| compound | space group | case | functional | interatomic distance of the most elongated Cd-Te neighbor pair at 12.5% strain in tension [Å] | interatomic distance of the most elongated Cd-Te neighbor pair at 15% strain in tension [Å] | interatomic distance of the most elongated Cd-Te neighbor pair at 15.7% strain in tension [Å] | interatomic distance of the most elongated Cd-Te neighbor pair at 16.2% strain in tension [Å] | interatomic distance of the most elongated Cd-Te neighbor pair at 16.9% strain in tension [Å] | interatomic distance of the most elongated Cd-Te neighbor pair at 17.5% strain in tension [Å] |
|---|---|---|---|---|---|---|---|---|---|
| cadmium telluride | F4̄3m, No. 216 | [111] tensile deformation with full transverse and shear relaxation | r2SCAN | 3.049 | 3.152 | 3.185 | 3.215 | 3.255 | 3.297 |